Calculated properties

With DFT-HSE06, we obtain for a defect pair of a tin-for-gallium substitution and hydrogen at an interstitial site in beta-gallium sesquioxide (space group C2/m) an E_bind (Fermi level at the host's own trapped hole's level, energy cost of separating the pair) of -0.40 eV, an E_bind (E_F = E_v + E_g/2, energy cost of separating the pair) of -0.40 eV, an E_bind (n-type limit, E_F = E_c, energy cost of separating the pair) of 0.05 eV and an E_bind (neutral defects, energy cost of separating the pair) of 0.05 eV. With DFT-r2SCAN, we obtain for a neutral tellurium monovacancy in MnP-type zirconium monotelluride (Te-rich) a ΔE_f of 4.07 eV. Calculations on Mg vacancy in MgGeO3 (space group Pbca) (site 8c at 0.16 0.12 0.51) with r2SCAN with HSE06 band edges (remark: further charges may be stable) yield a (0/2+) thermodynamic transition level above the valence band edge of 0.79 eV, a (0/2+) thermodynamic transition level below the conduction band edge of 4.20 eV, a (2−/1−) thermodynamic transition level above the valence band edge of 2.46 eV and a (2−/1−) thermodynamic transition level below the conduction band edge of 2.54 eV. With r2SCAN+rVV10 with HSE06 band edges, we obtain for an oxygen monovacancy in tetragonal Ag1 K5 O2 S1 (space group P4/mmm) (remark: further charges may be stable) a number of unpaired electrons (q = +1) of 1 and a number of unpaired electrons (q = 0) of 0.00. Calculations on a neutral O vacancy in Te4O9 (space group R-3) (site 18f at 0.02 0.17 0.26, O-rich) with r2SCAN+rVV10 yield an E_f (unrelaxed) of 3.05 eV and a change in total magnetic moment of 0.0 Bohr magnetons. Calculations on the (0001) facet of hexagonal Mn3Fe2Si3 (manganese iron silicide) (space group P63/mcm) (top layer Mn3Si3, then 2 Fe) with DFT-r2SCAN yield a work function of 4.38 eV. Calculations on an aluminum-for-silicon substitution in monoclinic SiO2 (silicon(IV) oxide) (space group Cc) (site 4a at 0 0.13 0) with DD-RSH-CAM (remark: further charges may be stable) yield a (1−/0) thermodynamic transition level above the valence band edge of 4.02 eV and a (1−/0) thermodynamic transition level below the conduction band edge of 7.04 eV. Calculations on the (001) surface of La6Ir3Au2 (space group C2/m) (ending in 2 Au over 3 La) with DFT-r2SCAN yield a work function of 3.85 eV. Calculations on a chlorine-on-oxygen antisite defect in hexagonal Ca(OH)Cl (calcium hydroxide chloride) (space group P63mc) (in the growth that favours it most) with r2SCAN with HSE06 band edges yield a ΔH_f (E_F = E_VBM + E_g/2) of 2.21 eV. Calculations on the (0001) facet of rhombohedral WMoF6 (tungsten molybdenum fluoride) (space group R-3) (top layer a half-occupied layer of Mo, then 3 F, from the bulk band edges) with DFT-HSE06 yield a valence band maximum below the vacuum level of 6.06 eV. With DFT-r2SCAN, we obtain for a random alloy of Sr0.5Ca0.5Ta2O6 (space group Pnma) a formation enthalpy of -3.29 eV per atom. With DFT-r2SCAN, we obtain for the (201) facet of orthorhombic YZr3N4 (yttrium zirconium nitride) (space group Cmmm) (top layer YZr3N4, then YZr3N4) a work function of 1.83 eV.